Computed values

When the second transition state in the aqueous cleavage of the B-N bond of B(NH2)2-NHB(NH2)2 (a cluster model of boron nitride) by OH⁻ (3 further explicit waters, etchant at 1 mol/L, associative path; at this point: H transfer) is calculated with ωB97M-V/SMD//B3LYP-D4, the WBI of the B–N bond to the leaving group is 0.68, the q_IAO(central B) is 0.76 e and the partial charge on the leaving nitrogen from intrinsic atomic orbital analysis is -0.80 e.